Calculated properties

When Zn$_{2}$Ti$_{3}$O$_{8}$ (space group P4$_{3}$32, #212) is calculated with HSE06, the magnetic moment is 0.00 Bohr magnetons per atom.
When Ti$_{2}$Sn$_{3}$ (space group Cmce, #64) is calculated with r²SCAN+rVV10, the mass density is 7.25 g/cc, the ΔE vs. competing phases is -29 meV atom⁻¹, the E$_{coh}$ is 4.40 eV/atom and the electronic density of states at the Fermi level N(E$_{F}$) is 0.39 per eV per atom.
When SrIr$_{6}$B$_{4}$ (space group P6/mmm, #191) is calculated with r²SCAN, at 300 K with vibrations, the mean atomic volume at T = 300 K (r²SCAN, lattice vibrations included) is 14.48 Å³ per atom.
When MgCd$_{2}$Se$_{3}$ (space group Imm2, #44) (bands: hse06, direction: fastest, kelvin: 300, field: 100, length: 50, height: 1.15) is calculated with ensemble Monte Carlo (on r²SCAN's valleys corrected by HSE06, with an input set by hand) (remark: with an input chosen by hand), the electron peak velocity v$_{peak}$ is 1.74 10⁷ cm/s, the field E at which electron v$_{d}$ reaches 90% of v$_{max}$ is 31 kV/cm, the electric field at peak electron drift velocity is 40 kV/cm, the relative decrease in electron velocity between the peak-velocity field and twice that field is 33 %, the electron drift velocity at 100 kV/cm is 1.02 10⁷ cm/s and the mean electron energy ⟨E⟩ (F = 100 kV/cm) is 1.011 eV.